DFT results

crystal & space group & method & permittivity at 633 nm (ε1) & permittivity at 633 nm (ε2) \\
\hline
Mg2Ir2Ga & P4/mbm & r2SCAN & 14 & 18 \\
V2CrNi intermetallic & P4/mmm & r2SCAN & 8.1 & 23 \\
quadruple perovskite Cu3CdFe4O12 & - & r2SCAN+U & 4.4 & 6.4 \\
SrZn2In3 intermetallic & C2/m & r2SCAN & -9.6 & 27 \\
SrZnAl3 intermetallic & I4mm & r2SCAN & 3.6 & 29 \\
NbRh2Pd intermetallic & P4/mmm & r2SCAN & 7.6 & 43 \\
MgCu9In2 & R-3m & r2SCAN & -13 & 14 \\
Ca2PdCu intermetallic & P21/m & r2SCAN & -8.8 & 14 \\